Simulation summary

optB88-vdW//rev-vdW-DF2 run on CoH(PF3)4* → CoH(PF3)3* + PF3* on Co/Si-terminated CoSi(100) with 15.4 Si/nm² preadsorbed, 1.56 nm² cell (remark: the same calculation in rev-vdW-DF2 missed its lab check on clean surfaces' barriers; the layer is metastable; a lower path, on which other bonds change too, may exist; it binds differently on the clean surface; the clean surface's cell may differ in width; the clean surface's value is doubtful) finished: difference in gas-referenced transition-state energy between the covered and clean surfaces (covered − clean) = 1.01 eV
r2SCAN+rVV10 run on low quartz SiO2(10-10) with 7.6 vicinal hydroxyls per nm², Al atom (bonded to 3 C, and to O of the surface) of intact adsorbed AlMe3, coverage 0.76 per nm² finished: distance from Al to its nearest bonded C neighbour = 1.97 Å, largest bond length d(Al–C) = 1.98 Å, adsorbate–substrate bond distance d(Al–O) = 1.97 Å, height z (z = 0 at the top heavy atom of the adsorbate-free surface) = 1.9 Å
harmonic transition-state theory on rev-vdW-DF2 run on SiH3CH3* → SiH2CH3* + H* on the Si-terminated TaSi2(10-12) surface with 7.9 CH3/nm² preadsorbed, 1.53 nm² cell (remark: this method missed its lab check on clean surfaces' barriers; the layer has a lower arrangement that the search missed; the surface itself rearranges; counts from the reactant's rearranged layer; the top may be too high, as its layer is in a higher form than the reactant's; only an estimate, as no saddle converged) finished: log10 of the reactive uptake coefficient at 300 °C, excluding site blocking by the layer = -5.9
rev-vdW-DF2 run on surface reaction NiCl2* → NiCl* + Cl* on NiAl (110), Al/Ni-terminated, carrying 7.5 Cl per nm² beforehand, 0.94 nm² cell (remark: this method missed its lab check on clean surfaces' barriers; an adsorbed state may be short-lived; the saddle has no imaginary mode on a rigid slab; the layer rearranges into a higher form than its reference, and a lower one may exist) finished: energy barrier for the surface reaction from the adsorbed initial state = 0.34 eV
r2SCAN+rVV10 with HSE06 band edges run on alpha-bismuth(III) selenide, Au_i, in the growth that favours it most, with chemical potentials relative to the elements of 0 eV for Au (remark: a lower state may be missing; not checked against measurements) finished: defect formation energy at the valence band maximum (q = +3) = 0.60 eV, defect formation energy at the valence band maximum (q = +2) = 0.58 eV, defect formation energy at the valence band maximum (q = +1) = 0.45 eV, ΔH_f (E_F = E_VBM + E_g/2) = 0.85 eV
r2SCAN-D4//ωB97X-D3(BJ) run on gas-phase ligand exchange Rh(Me-amd)(CO)2 + SiH2Cl2 → RhCl(CO)2 + SiH2ClN(C(CH3)(NCH3))(CH3), Me-amd: N,N'-dimethylacetamidinate (remark: not checked against measurements; the saddle lies below the separated products; a lower saddle may exist) finished: 298 K activation enthalpy for the singlet channel measured from the separated-reactant asymptote = 31.8 kJ/mol
ωB97M-V/C-PCM//B3LYP-D4 run on aqueous-phase Si–C scission by HF in the SiF3-CH(SiH3)2 cluster model of SiC or SiCO, 3 further explicit waters, etchant at 1 mol/L, associative path (remark: this method missed its lab check) finished: ΔG of the product complex vs. separated reactants (25 °C) = -61.6 kJ/mol
PBEsol (partly with r2SCAN force constants) + T-matrix and Boltzmann transport run on 3C-silicon carbide, Mg_C, neutral, Mg relaxed off the site, like an interstitial beside a vacancy, 1e20 defects/cm³ (remark: the same calculation in r2SCAN missed its lab check; from a small supercell, whose images affect the defect strongly) finished: average inverse phonon lifetime due to defects at 2 THz = 1.7 ns⁻¹, average inverse phonon lifetime due to defects at 3 THz = 18 ns⁻¹, average inverse phonon lifetime due to defects at 4 THz = 270 ns⁻¹, average inverse phonon lifetime due to defects at 6 THz = 130 ns⁻¹, average inverse phonon lifetime due to defects at 8 THz = 210 ns⁻¹, average inverse phonon lifetime due to defects at 12 THz = 230 ns⁻¹